{"formula": "bare Mo(110)", "case": "surface Mo atom (bonded to H and 10 Mo, and to C of the adsorbate; level with the adsorbate-free surface's top heavy atom) beside reacted SiMe3(NMe2) (split into C4H12NSi (on Mo) and CH3 (on Mo)), coverage 0.89 per nm²", "xc": "r²SCAN on r²SCAN+rVV10 geometries", "remark": "other products may be lower", "Bader atomic charge q(Mo) in the electronic ground state [e]": 0.14, "Bader charge of Mo with the core hole (hole charge included) [e]": -0.31}